First-principles data

The (111) surface of Se [Pm-3m] (9.7 Å film) was studied in r²SCAN, where its electron affinity equals 6.1 eV. Measurements on Se (amorphous) find an electron affinity of 4.3 eV. Within r²SCAN, a 2D form of ordered MoS₁.₂₅Se₀.₅Te₀.₂₅ (remark: doubtful) is found to have an electron affinity of 3.9 eV. Within GGA-PBEsol, the (010) surface of SrHN [Pnma] (7.8 Å film) is found to have an electron affinity of 1.8 eV. Within r2SCAN+rVV10, the (11-20) surface of BaCoF6 [R-3m] (3.6 Å film) is found to have an electron affinity of 7.5 eV. A (100) slab of double perovskite Cs₂AgAuCl₆ [I4/mmm] (film thickness 14.4 Å) was studied in LDA, where its electron affinity equals 5.2 eV. Within HSEsol, a (100) slab of tetragonal ordered Mg₀.₂Zn₀.₈Se [I-4] (film thickness 4.5 Å) is found to have an electron affinity of 3.6 eV. The (001) surface of stishovite (SiO2) [P42/mnm] (9.4 Å film) was studied in HSE, where its electron affinity equals 3.4 eV. In the lab, SiO2 (phase not stated) shows an electron affinity of 0.9 eV. Within GGA-PBEsol, a 2D form of Zr₂TiS₃Se₃ is found to have an electron affinity of 5.5 eV. Within HSE, the (11-20) surface of FrKCl2 [R-3m] (9.3 Å film) is found to have an electron affinity of 1.3 eV. Within HSE12, a (100) slab of monoclinic indium aluminum antimonide InAl₂Sb₃ [C2] (film thickness 20.0 Å) is found to have an electron affinity of 3.7 eV. A (010) slab of orthorhombic Ag₂SiTe₃ [Imm2] (film thickness 6.5 Å) was studied in HSE, where its electron affinity equals 4.7 eV. A (010) slab of monoclinic ordered Mg₀.₅Cd₀.₂₅Hg₀.₂₅Se [Cm] (film thickness 8.6 Å) was studied in HISS+SOC, where its electron affinity equals 3.9 eV.